First-principles data

1. Ca2AgIn [Fm-3m, #225]: HSE06 hybrid DFT DOS within ~0.4 eV of EF 0.523 states/eV per atom
2. Ti5Al2C3 [R-3m, #166], Sb-on-Ti substitution (Sb_Ti) (site 3 of 3), 1 in 20: r2SCAN meta-GGA DOS within ~0.4 eV of EF 0.351 states/eV per atom
3. orthorhombic PtSi [Pnma], Ag substituting for Pt, 1 in 16: WC DOS within ~0.4 eV of EF 0.267 states/eV per atom
4. Ag6InAu [Pmm2, #25]: DFT (PBEsol) DOS within ~0.4 eV of EF 0.278 states/eV per atom, ΔH_mix relative to Ag3In (Pmmn) and Ag3Au (Pmmn) -3.093 meV atom⁻¹
5. La4Ge2As [I-42d, #122], Al-on-Ge substitution (Al_Ge), 1 in 8: HISS DOS within ~0.4 eV of EF 0.594 states/eV per atom
6. BaCaZnIn [F-43m, #216], Zr-on-Ca substitution (Zr_Ca), 1 in 8: DFT (PBEsol) (remark: doubtful) DOS within ~0.4 eV of EF 0.727 states/eV per atom
7. ZrCu4Al8 [C2/m, #12], Ga-on-Al substitution (Ga_Al) (12-fold site), 1 in 16: DFT (PBEsol) DOS within ~0.4 eV of EF 0.345 states/eV per atom
8. Zr4GaPN2 [P-6m2], C substituting for N, 1 in 8: r2SCAN+D3(BJ)-ATM DOS within ~0.4 eV of EF 0.266 states/eV per atom